Compound; Space group; System; Method; Density of states within about 0.2 eV of the Fermi energy [states/eV per atom]
Ta2WGe2; P4/mbm, tetragonal; ε_biax = +3% in the (001) plane; LDA (VWN); 0.615